Crystal, Space group, System, experiment, Method, Remark, Result
Fe3IrSi4, "R3, no. 146", -, -, LAK, -, D(E) averaged from about 0.2 eV below to about 0.2 eV above E_F 0.432 states/eV per atom; spin polarization P close to the Fermi level -35.71 %; highest spin moment of any atom 1.586 Bohr magnetons
Fe3Ir, "P6_3/mmc, no. 194", "ε_biax = +3% in the (0001) plane, all other strains zero", -, vdW-DF-cx, -, D(E) averaged from about 0.2 eV below to about 0.2 eV above E_F 1.337 states/eV per atom
Ba2IrPtSe6, Fm-3m, -, -, LDA, -, D(E) averaged from about 0.2 eV below to about 0.2 eV above E_F 1.126 states/eV per atom
hexagonal tricobalt nitride, -, under biaxial strain of +0.8% in the (10-10) plane, -, r2SCAN, -, D(E) averaged from about 0.2 eV below to about 0.2 eV above E_F 0.947 states/eV per atom; spin polarization P close to the Fermi level -71.54 %; highest spin moment of any atom 1.332 Bohr magnetons
VS, Pnma, -2.4% biaxial strain in the (010) plane, -, LDA, -, D(E) averaged from about 0.2 eV below to about 0.2 eV above E_F 0.894 states/eV per atom
CaPdP, "P6_3/mmc, no. 194", under biaxial strain of -2% in the (10-10) plane, -, rMS-RPBEl, -, D(E) averaged from about 0.2 eV below to about 0.2 eV above E_F 0.576 states/eV per atom; E_strained − E_unstrained 7.085 meV atom⁻¹; mean biaxial stress (tension positive) -2.810 GPa
Nb6Ga2C, I4/mmm, -, -, PBEsol, -, D(E) averaged from about 0.2 eV below to about 0.2 eV above E_F 0.657 states/eV per atom
Zr4PSe5, "C2/m, no. 12", under biaxial strain of +0.8% in the (001) plane, -, PBEsol, -, D(E) averaged from about 0.2 eV below to about 0.2 eV above E_F 0.342 states/eV per atom; E_strained − E_unstrained 1.390 meV atom⁻¹; mean biaxial stress (tension positive) 1.250 GPa
W2CoAg, Pmm2, at 2 GPa, -, vdW-DF, -, D(E) averaged from about 0.2 eV below to about 0.2 eV above E_F 0.827 states/eV per atom; average band velocity magnitude at E_F 3.295 10⁵ m/s
MgAu2Ga, "Fm-3m, no. 225", under biaxial strain of +2.4% in the (001) plane, -, PBEsol+SOC, -, D(E) averaged from about 0.2 eV below to about 0.2 eV above E_F 0.292 states/eV per atom
La2Ni4CuSi3, "P-4m2, no. 115", under biaxial strain of -0.5% in the (110) plane, -, optB88-vdW, -, D(E) averaged from about 0.2 eV below to about 0.2 eV above E_F 0.694 states/eV per atom
Mg2Cu2PAs, "P-6m2, no. 187", -, -, rSCAN, -, D(E) averaged from about 0.2 eV below to about 0.2 eV above E_F 0.078 states/eV per atom
Ge2C3, "R3m, no. 160", pressure: 2 GPa, -, SCAN, -, D(E) averaged from about 0.2 eV below to about 0.2 eV above E_F 0.136 states/eV per atom
Sn2VSe4Te2, "P3m1, no. 156", -, -, r2SCAN+D3(BJ), -, D(E) averaged from about 0.2 eV below to about 0.2 eV above E_F 0.453 states/eV per atom
Ti2SnSe6, P-31m, -, -, LDA, -, D(E) averaged from about 0.2 eV below to about 0.2 eV above E_F 0.385 states/eV per atom
Pt6In2SnSb, "P-6m2, no. 187", -, -, GAM, -, D(E) averaged from about 0.2 eV below to about 0.2 eV above E_F 0.484 states/eV per atom
Ca2Pd3Ga, "R-3m, no. 166", -, -, PBEsol, -, D(E) averaged from about 0.2 eV below to about 0.2 eV above E_F 0.397 states/eV per atom; Voigt–Reuss–Hill shear modulus 39.27 GPa; Young's modulus (Voigt–Reuss–Hill average) 104.0 GPa; elastic modulus C11 169.2 GPa; elastic modulus C12 58.83 GPa; elastic modulus C13 63.55 GPa
Ru5Al2, R-3m, -, -, mBEEF, -, D(E) averaged from about 0.2 eV below to about 0.2 eV above E_F 0.675 states/eV per atom; spin polarization P close to the Fermi level -5.75 %; highest spin moment of any atom 1.365 Bohr magnetons
Rh4Pt, R-3m, on the lattice of Rh4Ni, -, rMS-RPBEl, -, D(E) averaged from about 0.2 eV below to about 0.2 eV above E_F 1.153 states/eV per atom
Ir4Zn3Si, "I4/mmm, no. 139", -, -, vdW-DF-cx, -, D(E) averaged from about 0.2 eV below to about 0.2 eV above E_F 0.240 states/eV per atom
SrNiPtSn2, P4/nmm, -, -, vdW-DF-C09, -, D(E) averaged from about 0.2 eV below to about 0.2 eV above E_F 0.572 states/eV per atom
Pt5InGe, "P4/mmm, no. 123", "ε_biax = +1.5% in the (001) plane, all other strains zero", -, PBEsol, -, D(E) averaged from about 0.2 eV below to about 0.2 eV above E_F 0.524 states/eV per atom; E_strained − E_unstrained 10.56 meV atom⁻¹; mean biaxial stress (tension positive) 6.674 GPa
ScZrP2, "R-3m, no. 166", -, -, PBEsol, -, D(E) averaged from about 0.2 eV below to about 0.2 eV above E_F 0.382 states/eV per atom; average band velocity magnitude at E_F 6.208 10⁵ m/s; Voigt–Reuss–Hill shear modulus 75.74 GPa; Young's modulus (Voigt–Reuss–Hill average) 188.9 GPa; elastic modulus C11 221.7 GPa; elastic modulus C12 62.34 GPa
TiFe4Ir, "F-43m, no. 216", -, -, r2SCAN, doubtful, D(E) averaged from about 0.2 eV below to about 0.2 eV above E_F 0.853 states/eV per atom; spin polarization P close to the Fermi level -58.70 %; Voigt–Reuss–Hill shear modulus 89.42 GPa; Young's modulus (Voigt–Reuss–Hill average) 231.8 GPa; elastic modulus C11 285.6 GPa; elastic modulus C12 141.4 GPa
1T-vanadium disulfide, "P-3m1, no. 164", under biaxial strain of -1.5% in the (10-10) plane, -, r2SCAN, -, D(E) averaged from about 0.2 eV below to about 0.2 eV above E_F 0.708 states/eV per atom; average band velocity magnitude at E_F 3.230 10⁵ m/s
UHg2, "P6/mmm, no. 191", under biaxial strain of +3.6% in the (0001) plane, -, HSE06, -, D(E) averaged from about 0.2 eV below to about 0.2 eV above E_F 0.390 states/eV per atom; spin polarization P close to the Fermi level 7.73 %; highest spin moment of any atom 2.789 Bohr magnetons; E_strained − E_unstrained 23.82 meV atom⁻¹; mean biaxial stress (tension positive) 4.269 GPa
Ni3Fe, "P6_3/mmc, no. 194", -, "Ni3Fe (Pm-3m): magnetic anisotropy constant = -0.0025 MJ/m³ (slowly cooled, ordered); Ni3Fe (phase not stated): ordered moment = 2.97 μB (for Fe, ordered alloy, order about 0.9 assumed, neutron diffraction)", LDA, -, D(E) averaged from about 0.2 eV below to about 0.2 eV above E_F 0.807 states/eV per atom; spin polarization P close to the Fermi level -58.79 %; highest spin moment of any atom 2.682 Bohr magnetons; magnetocrystalline anisotropy energy E_MCA (positive favors an easy axis) 0.045 meV atom⁻¹; MAE density (easy axis if positive) 0.706 MJ/m³; M_orb for the most magnetic atomic species 0.041 Bohr magnetons
Cr2NiB2, "Immm, no. 71", -, -, LDA, -, D(E) averaged from about 0.2 eV below to about 0.2 eV above E_F 0.585 states/eV per atom
MgMn3Se2Te2, "P3m1, no. 156", in the unit cell of MgZn3Se2Te2, -, PBEsol, -, D(E) averaged from about 0.2 eV below to about 0.2 eV above E_F 0.430 states/eV per atom; spin polarization P close to the Fermi level -62.43 %; highest spin moment of any atom 4.286 Bohr magnetons
MgNb3Ir2NiIn2, Amm2, -, -, r2SCAN, -, D(E) averaged from about 0.2 eV below to about 0.2 eV above E_F 0.470 states/eV per atom; Voigt–Reuss–Hill shear modulus 75.13 GPa; Young's modulus (Voigt–Reuss–Hill average) 197.8 GPa; Poisson's ratio (Voigt–Reuss–Hill average) 0.317; longitudinal acoustic velocity (polycrystalline average) 5.084 km s⁻¹; transverse acoustic velocity v_T in polycrystalline form 2.634 km s⁻¹
TiAu4, I4/m, +1.5% uniaxial strain along [100], -, HISS, -, D(E) averaged from about 0.2 eV below to about 0.2 eV above E_F 0.275 states/eV per atom; E_strained − E_unstrained 0.823 meV atom⁻¹; uniaxial stress σ (positive in tension) 1.090 GPa
Ag2Al, "Cmmm, no. 65", -, -, PBEsol, -, D(E) averaged from about 0.2 eV below to about 0.2 eV above E_F 0.260 states/eV per atom